Computed values

crystal & space group & theory & calculated band gap [eV] \\
\hline
SbS2 & C2/m & hybrid DFT (HSE06) & 1.75 \\